DFT-r2SCAN run on Pt3Fe2 in Fdd2, No. 43, neutral Fe on the Pt site (site 1 of 2), 30-atom cell finished: mean radial displacement of the defect's first coordination shell (positive outward) = -0.040 angstrom, largest displacement of a host atom = 0.063 angstrom
DFT-r2SCAN run on Sc8SiAs3Te4 in R-3m, neutral Si-on-Te antisite (site 2 of 2), 32-atom cell finished: mean radial displacement of the defect's first coordination shell (positive outward) = -0.213 angstrom, largest displacement of a host atom = 0.237 angstrom
DFT-r2SCAN run on AlAgPtRu in F-43m, No. 216, neutral Ru on the Pt site, 32-atom cell finished: mean radial displacement of the defect's first coordination shell (positive outward) = -0.004 angstrom, largest displacement of a host atom = 0.024 angstrom
DFT-PBEsol run on Fe3MgC in Pm-3m, No. 221, neutral missing Fe atom, 35-atom cell finished: mean radial displacement of the defect's first coordination shell (positive outward) = -0.108 angstrom, largest displacement of a host atom = 0.201 angstrom